According to r²SCAN+rVV10, AlB2N3 (Cm) (at 10 GPa) (remark: without LO-TO splitting) has a highest phonon wavenumber at q = 0 (without LO–TO splitting) of 1358 1/cm.
At the PBEsol level, ordered In0.8Ga0.2N (I-4) (remark: without LO-TO splitting) shows a highest phonon wavenumber at q = 0 (without LO–TO splitting) of 599 1/cm.